First-principles data

RuNi3SiGe3 (space group Pm) | r2SCAN | energy of formation: -0.33 eV/atom
monoclinic ordered Sn0.5Ge0.5Se0.75Te0.25 (space group Pm) | rev-vdW-DF2 | energy of formation: -0.28 eV/atom
cubic AgBaLaTeO6 (space group F-43m) | MACE-MPA-0 (machine-learned potential) | energy of formation: -1.94 eV/atom
tetragonal ordered ZnSe0.25Te0.75 (space group P-4m2) | rSCAN (remark: doubtful: it includes the strain energy of another functional's geometry) | energy of formation: -0.62 eV/atom
trigonal CaBe2As2 (space group P-3m1) | LDA | energy of formation: -0.67 eV/atom
orthorhombic ordered Mg0.375Zn0.625Te (space group Pmm2), Pmm2 ordering, 58% unlike pairs | PBEsol | energy of formation: -0.54 eV/atom
tetragonal Sr2RuPbO6 (space group I4/m) | LAK (remark: doubtful: it includes the strain energy of another functional's geometry) | energy of formation: -2.04 eV/atom
ZrSSe (space group R3m) | LDA | energy of formation: -1.36 eV/atom
orthorhombic AsNbSe4 (space group Cmmm) | PET-OMat-S (machine-learned potential) | energy of formation: -0.23 eV/atom
GeHfO4 (space group P321) | PBEsol | energy of formation: -2.34 eV/atom
monoclinic IrPdNi2Ge4 (space group Pm) | SevenNet-0 (machine-learned potential) | energy of formation: -0.38 eV/atom
IrPt2NiSi4 (space group Pm) | LDA (remark: doubtful: it includes the strain energy of another functional's geometry) | energy of formation: -0.69 eV/atom
trigonal ordered Mg0.25Cd0.5Zn0.25S (space group P3m1), P3m1 ordering, 20% unlike pairs | PBE (remark: doubtful: it includes the strain energy of another functional's geometry) | energy of formation: -0.84 eV/atom
monoclinic LaAu3GeAl (space group P2/m) | PBEsol (remark: doubtful: it includes the strain energy of another functional's geometry) | energy of formation: -0.58 eV/atom
trigonal BiInGa2O6 (space group P-3m1) | PBE | energy of formation: -1.46 eV/atom
monoclinic ordered PbS0.5Se0.5 (space group P21/m) | MACE-MPA-0 (machine-learned potential) | energy of formation: -0.56 eV/atom